Q: What does r²SCAN give for Cd₂KCs₃F₉ (No. 164)?
A: The energy of formation is -2.62 eV/atom.